When Nb5Ag3 [No. 12] is calculated with WC, the volume is 17 A^3/atom.